{"compound": "orthorhombic Sc8SeS5", "space_group": "Immm, orthorhombic", "method": "r2SCAN", "formation energy from the elements [eV atom⁻¹]": -1.77}
{"compound": "orthorhombic CsRbCdPb", "space_group": "Ama2, orthorhombic", "method": "TPSS", "remark": "doubtful: it includes the strain energy of another functional's geometry", "formation energy from the elements [eV atom⁻¹]": -0.11}
{"compound": "hexagonal ZrCrGe", "space_group": "P-62m, hexagonal", "method": "r2SCAN", "remark": "doubtful: it includes the strain energy of another functional's geometry", "formation energy from the elements [eV atom⁻¹]": -0.53}
{"compound": "monoclinic Ba4TeI4", "space_group": "C2/m, monoclinic", "method": "PBEsol", "formation energy from the elements [eV atom⁻¹]": -1.77}
{"compound": "orthorhombic CdHg2Zn2Se5", "space_group": "Imm2, orthorhombic", "method": "r2SCAN+rVV10", "formation energy from the elements [eV atom⁻¹]": -0.55}
{"compound": "orthorhombic TaVFe2P2", "space_group": "Pmn21, orthorhombic", "method": "r2SCAN", "formation energy from the elements [eV atom⁻¹]": -0.71}
{"compound": "TiMoS2Se2", "space_group": "Pm", "method": "r2SCAN+rVV10", "formation energy from the elements [eV atom⁻¹]": -1.08}
{"compound": "monoclinic V2Mo5", "space_group": "C2/m, monoclinic", "method": "r2SCAN+rVV10+SOC", "remark": "doubtful: it includes the strain energy of another functional's geometry", "formation energy from the elements [eV atom⁻¹]": -0.12}
{"compound": "cubic Au12Ge", "space_group": "Im-3, cubic", "method": "PBEsol", "formation energy from the elements [eV atom⁻¹]": 0.06}
{"compound": "rhombohedral Au2Sn3", "space_group": "R-3c, rhombohedral", "method": "PET-OMat-S (machine-learned potential)", "formation energy from the elements [eV atom⁻¹]": -0.13}
{"compound": "vacancy-ordered double perovskite rubidium hexabromostannate", "method": "optB88-vdW", "remark": "doubtful: it includes the strain energy of another functional's geometry", "formation energy from the elements [eV atom⁻¹]": -1.52}
{"compound": "InAlGa3BP6", "space_group": "Cm", "method": "MACE-MPA-0 (machine-learned potential)", "formation energy from the elements [eV atom⁻¹]": -0.26}
{"compound": "monoclinic AuAsTe", "space_group": "C2/m, monoclinic", "method": "PET-OMAD-S (machine-learned potential)", "formation energy from the elements [eV atom⁻¹]": 0.03}
{"compound": "Fe6Co5Ni", "space_group": "P-3m1", "method": "HSE06", "remark": "doubtful: it includes the strain energy of another functional's geometry", "formation energy from the elements [eV atom⁻¹]": -0.36}
{"compound": "hexagonal LuPtSn", "space_group": "P-62m, hexagonal", "method": "r2SCAN", "formation energy from the elements [eV atom⁻¹]": -1.14}
{"compound": "monoclinic Ac4Cu3AgO4SeS3", "space_group": "Cm, monoclinic", "method": "MACE-MPA-0 (machine-learned potential)", "formation energy from the elements [eV atom⁻¹]": -2.07}
{"compound": "Sr2In3Bi2", "space_group": "C2/m", "method": "HSE06", "remark": "doubtful: it includes the strain energy of another functional's geometry", "formation energy from the elements [eV atom⁻¹]": -0.46}
{"compound": "Pu2Pt2In", "space_group": "P4/mbm", "method": "optB86b-vdW", "remark": "not the ground state; doubtful: it includes the strain energy of another functional's geometry", "formation energy from the elements [eV atom⁻¹]": -0.84}
{"compound": "tetragonal Ca4AlSn3", "space_group": "I4/mcm, tetragonal", "method": "HSE06", "remark": "doubtful: it includes the strain energy of another functional's geometry", "formation energy from the elements [eV atom⁻¹]": -0.60}
{"compound": "mullite-type Bi2Al4O9", "method": "HSE06", "remark": "doubtful: it includes the strain energy of another functional's geometry", "formation energy from the elements [eV atom⁻¹]": -2.50}
{"compound": "monoclinic potassium nitrite (KNO2)", "space_group": "P21/c, monoclinic", "experiment": "KNO2 (rhombic): formation enthalpy -88.39 kcal/mol (298 K)", "method": "SevenNet-l3i5 (machine-learned potential)", "formation energy from the elements [eV atom⁻¹]": -0.97}
{"compound": "Cs2AgCoI5Cl", "space_group": "Cm", "method": "LDA", "remark": "doubtful: it includes the strain energy of another functional's geometry", "formation energy from the elements [eV atom⁻¹]": -1.01}
{"compound": "tetragonal Ta5Mo3", "space_group": "P4/mmm, tetragonal", "method": "r2SCAN+SOC", "remark": "doubtful: it includes the strain energy of another functional's geometry", "formation energy from the elements [eV atom⁻¹]": -0.17}
{"compound": "monoclinic LaY3Lu2N6", "space_group": "C2, monoclinic", "method": "PET-MAD-S 1.6 (machine-learned potential)", "formation energy from the elements [eV atom⁻¹]": -1.94}